Within r²SCAN, Ge1 Hf3 [Pm-3n] (same cell size and shape as Nb3Ge) is found to have a density of states within about 0.2 eV of the Fermi energy of 0.929 states/eV per atom, a modulus of rigidity (Hill average) of 79.92 GPa, a modulus of elasticity (Hill average) of 212.6 GPa, a c11 of 383.6 GPa, a c12 of 120.8 GPa and a c44 of 56.62 GPa.